Computed values

r²SCAN predicts that S substituting for Al at the Σ11 (113)[1-10] symmetric tilt grain boundary in L12 Al3Sc (one solute atom per 1.11 nm²) (remark: not checked against measurements) has an impurity segregation energy at the most favourable site with respect to a substitutional lattice site in bulk Al₃Sc (negative = exothermic) of -1.01 eV.